Calculations on a Cl atom (in Cl4Mo; bonded to Mo; accepting 2 H bonds from O; one of 2 alike) of the adsorbed product of the step O-H* + MoCl5 → O-MoCl4* + HCl on α-cristobalite SiO2 (101) with silanol number αOH = 4.9 nm⁻² (single silanols) (0.61 nm⁻² coverage) with PBEsol ΔSCF on r2SCAN+rVV10 geometries (remark: its lab check passed, but had no case like this; the product may have lower forms) yield an EB(Cl 2p3/2) (adsorbate-free surface E_vac = 0, calibrated to one experimental line) of 204.86 eV.